Task: estimate the PET-OMAD-S (machine-learned potential) result for PtCoO2 (space group R-3m).
Answer: volume 10 Å³/atom